| formula | system | method | remark | result |
|---|---|---|---|---|
| first transition state in the aqueous cleavage of the Hf-N bond of Hf(NH2)3-NHHf(NH2)3 (a cluster model of a nitrogen-rich nitride of Hf) by HCl | 3 further explicit waters, etchant at 1 mol/L, its parts already together, a path on which the metal first binds the new group; at this point: Hf-Cl forms | ωB97M-V/SMD//B3LYP-D4 | the vibrations don't confirm a saddle | WBI of the Hf–N bond to the leaving group 0.49; intrinsic atomic orbital (IAO) charge on the Hf center 1.57 e; q$_{IAO}$(leaving N) -0.95 e; Wiberg bond order of the Hf–Cl bond being formed 0.05 |
| the intermediate in the aqueous cleavage of the Hf-N bond of Hf(NH2)3-NHHf(NH2)3 (a cluster model of a nitrogen-rich nitride of Hf) by HCl | 3 further explicit waters, etchant at 1 mol/L, its parts already together, a path on which the metal first binds the new group; at this point: with the bond whole and a new group other than water on the metal | ωB97M-V/SMD//B3LYP-D4 | - | WBI of the Hf–N bond to the leaving group 0.48; intrinsic atomic orbital (IAO) charge on the Hf center 1.43 e; q$_{IAO}$(leaving N) -0.95 e |